First-principles data

[HISS] monoclinic HfO2 [P21/c], Tc on Hf's site, net spin 0 μB at charge +3 and 1 μB at charge +2 (remark: the host also self-traps holes; such barriers missed their lab check, and real ones can be far lower): classical capture barrier from the configuration-coordinate curves (hole capture at charge +2) = 0.05 eV, Marcus capture barrier (hole capture at charge +2) = 0.06 eV